At the ωB97X-D3(BJ) level, gaseous TaCl4I⁺ (doublet, cation of: tetrachloroiodotantalum) shows a largest Cl-Ta-I angle of 126 degrees.